According to r2SCANh, As2Ga2OSr (space group P63mc) (remark: without LO-TO splitting) has a top zone-centre optical mode of 659 1/cm.

At the r2SCAN+U level, NbWO5 (space group P4/n) (remark: without LO-TO splitting) shows a top zone-centre optical mode of 937 1/cm.

According to DFT-r2SCAN, Ca5O13Ti4 (space group Cmc21) (remark: without LO-TO splitting) has a top zone-centre optical mode of 810 1/cm.

At the DFT-HSE06 level, MgNb2O4 (space group Pnnm) (remark: without LO-TO splitting) shows a top zone-centre optical mode of 743 1/cm.

According to r2SCAN+U, O3ScV (space group Pnma) (remark: without LO-TO splitting) has a top zone-centre optical mode of 685 1/cm.

At the r2SCANh level, LiO4Re (space group I41/a) (remark: without LO-TO splitting) shows a top zone-centre optical mode of 1014 1/cm.

At the DFT-r2SCAN level, Ge3SiS8 (space group I-4) (remark: without LO-TO splitting) shows a top zone-centre optical mode of 573 1/cm.

According to r2SCAN+rVV10, CdIn3AsSe4 (space group R3m) (remark: without LO-TO splitting) has a top zone-centre optical mode of 233 1/cm.

At the DFT-HSE06 level, AlCa2N4Ta (space group I-4) (remark: without LO-TO splitting) shows a top zone-centre optical mode of 876 1/cm.

At the r2SCAN+U level, Fe3Li2Na4O16P4 (space group P-1) (remark: without LO-TO splitting) shows a top zone-centre optical mode of 1131 1/cm.

At the r2SCANh level, Hg5Zn7S12 (space group I-4) (remark: without LO-TO splitting) shows a top zone-centre optical mode of 333 1/cm.

According to HSEsol, CsCuSe4TiZn (space group Ama2) (remark: without LO-TO splitting) has a top zone-centre optical mode of 389 1/cm.